Calculated properties

Calculations on a Rh interstitial defect (Rh(i)) in TiC (space group Fm-3m) with PBEsol on r²SCAN geometries (remark: not checked against measurements; it pushes an atom of C off its site) yield a heat of solution of Rh from bulk rhodium of 6.78 eV.

Calculations on one Ca interstitial in phosphorus-doped silica glass with one P per eight Si (q = +2 e, Fermi level in mid-gap, arithmetic mean over the global-minimum sites of the cells) with DD-PBE0 on r²SCAN geometries (remark: not checked against measurements; the glass is a bond-switching model) yield a solution energy relative to a free calcium atom of -5.30 eV.

Calculations on a Sb substitutional on Mo (Sb(Mo)) in MoSi2 (space group I4/mmm) (chemical potentials bounded by the elemental phases or spontaneous vacancy formation, competing compounds not considered) with optB86b-vdW on r²SCAN geometries (remark: not checked against measurements; may not be converged with the cell's size) yield a Sb impurity formation energy in the Mo-rich limit, referenced to bulk Sb of 6.82 eV and a Sb impurity formation energy in the Si-rich limit, referenced to bulk Sb of 5.44 eV.

Calculations on a Cr substitutional on Ti (Cr(Ti)) in Ti3SiC2 (space group P63/mmc) (most stable of the symmetry-inequivalent sites) with r²SCAN (remark: not checked against measurements) yield a Cr impurity formation energy, referenced to bulk Cr and bulk Ti of 1.81 eV.

Calculations on Ir on Al's site in V2AlC (space group P63/mmc) with RPBE on r²SCAN geometries (remark: not checked against measurements) yield an Ir impurity formation energy, referenced to bulk Ir and bulk Al of -0.05 eV.

Calculations on a Ge substitutional on Si (Ge(Si)) in RuSi (space group Pm-3m) with r²SCAN (remark: not checked against measurements) yield a Ge impurity formation energy, referenced to bulk Ge and bulk Si of 1.00 eV.

With r²SCAN+rVV10 on rescaled r²SCAN geometries, we obtain for a He interstitial defect (He(i)) in TiAl (space group P4/mmm) (most stable position, referenced to gas-phase He) (remark: not checked against measurements; run without spin, though r2SCAN would give the crystal moments) a solution energy E_sol excluding zero-point energy of 3.53 eV and a ΔE_sol (with r2SCAN ZPE correction) of 3.64 eV.

With PBEsol on r²SCAN geometries, we obtain for a Re substitutional on W (Re(W)) in WN (space group Pm-3m) (chemical potentials bounded by the elemental phases or spontaneous vacancy formation, competing compounds not considered) (remark: not checked against measurements) a Re impurity formation energy in the W-rich limit, referenced to bulk Re of 0.73 eV and a Re impurity formation energy in the N-rich limit, referenced to bulk Re of -0.36 eV.